First-principles data

With CAM-B3LYP, we obtain for monoclinic InGaAl6As6BiSb (Cm, monoclinic) (remark: doubtful: it includes the strain energy of another functional's geometry) an enthalpy of mixing ΔH_mix from the Cm end members In2Al6As6BiSb and Ga2Al6As6BiSb of -2.126 meV per atom.